Computed values

crystal, symmetry, case, functional, remark, energy of formation [eV]
tungsten titanium molybdenum telluride W2TiMoTe8, #187, "neutral interstitial O atom (O_i), relative to the pure elements, supercell of 36 atoms", r2SCAN+rVV10, -, -1.27
AgCu3Zn4, P4/mmm, "neutral Zn vacancy, 32-atom cell, from the pure elements", r2SCAN+SOC, doubtful: it includes the strain energy of another functional's geometry, 1.13
Co3CuAl2 intermetallic, #99, "neutral Cu vacancy (V_Cu), relative to the pure elements, supercell of 24 atoms", DFT-PBEsol, -, 1.16
C2HfN2Ti3, #166, "neutral interstitial O atom (O_i), relative to the pure elements, supercell of 32 atoms", DFT-PBEsol, -, 1.96